HSE06-D3(BJ)//r2SCAN+rVV10 run on amorphous Al2O3 film surface with an areal OH density of 7.2/nm², tetrakis(dimethylamido)molybdenum adsorbed on a full inhibitor layer of acetic acid (bound by AcOH + OH* → C2H3O2* + H2O; 5.4 per nm²), cell footprint 1.11 nm² (remark: not checked against measurements; one patch of a glass that a learned potential made; the reference layer relaxed to a lower form; the slab has a lower form) finished: non-dissociative adsorption energy (negative if bound) = -0.64 eV
transition-state theory on rev-vdW-DF2//r2SCAN+rVV10 run on amorphous Si3N4 surface with 4.3 NH2 nm⁻² and 4.3 NH nm⁻², reaction [C2H3O2]* + MoCp2H2 → H* + [C2H3O2]MoH(C5H5)2 (MoCp2H2 = bis(cyclopentadienyl)dihydridomolybdenum) at a full inhibitor layer of acetic acid (bound by AcOH + NH2* → C2H3O2* + NH3; 4.3 per nm²), less one molecule per cell,, lateral cell area 1.16 nm², under 10 Pa of gas (remark: not checked against measurements; its edge-sharing tetrahedra may be unusually reactive; one patch of a glass that a learned potential made; the slab has a lower form; with estimated vibrations) finished: Arrhenius-form activation energy for release of the gaseous product from the surface at 250 °C = 0.90 eV, log10[k_des(product) (s⁻¹)] at 250 °C = 11.0
optB88-vdW//r2SCAN+rVV10 run on TiN(111), with a full layer of O in the places of the next N, and H on one O in three, carrying the product of O-H* + Ru(EtCp)2 → O-Ru(EtCp)* + EtCpH, reaction Ru(EtCp)* + H2 → RuH* + EtCpH, cell footprint 0.93 nm² (remark: not checked against measurements; a lower path may exist; a structure isn't fully relaxed; its electronic state is in doubt; the precursor's own reaction is doubtful) finished: ΔETS (vs. separated reactants) = 1.07 eV
transition-state theory on rev-vdW-DF2//r2SCAN+rVV10 run on clean W(110) surface, reaction Y(MeCp)3 → C18H20Y* + H* (by C-H scission; Y(MeCp)3 = tris(methylcyclopentadienyl)yttrium) at a full inhibitor layer of aniline (bound by aniline → C6H6N* + ½ H2; 2.7 per nm²), less one molecule per cell,, lateral cell area 1.48 nm², under 10 Pa of gas (remark: not checked against measurements; an unconfirmed saddle; assumes that the H is carried off; with estimated vibrations) finished: log10 of the net rate per site in s⁻¹ at 150 °C, ignoring competing reactions = 4.1, log10 of the net rate per site in s⁻¹ at 250 °C, ignoring competing reactions = 4.1, log10 of the net rate per site in s⁻¹ at 350 °C, ignoring competing reactions = 4.0